Computed values

[LDA] RbAlCl₄ [I4₁/a, no. 88]: depth of absorption at 30.4 nm by TDDFT = 128.9 nm, depth of absorption at 58.4 nm by TDDFT = 12.0 nm, reflectance at 30.4 nm by TDDFT = 0.33 %, reflectance at 58.4 nm by TDDFT = 6.2 %, depth of absorption at 30.4 nm over that at 58.4 nm = 10.7
[r2SCAN+rVV10] Mo₃Se₂S₄ [Cmcm, no. 63]: formation energy = -0.91 eV/atom
[r2SCAN+rVV10] Sn3Se2Br2 [C2/m]: density = 5.16 g/cm³, energy above competing phases = 60 meV/atom, cohesive energy = 3.25 eV/atom
[r2SCAN] TeS₂ (tellurium disulfide) [P3̄m1, no. 164]: density-of-states mass of the electrons = 0.25 mₑ, electron mass in the lightest direction = 0.14 mₑ, electron mass in the heaviest direction = 0.89 mₑ, electrons' distance to the next band at their edge = 1.02 eV, density-of-states mass of the holes = 2.10 mₑ, hole mass in the lightest direction = 0.71 mₑ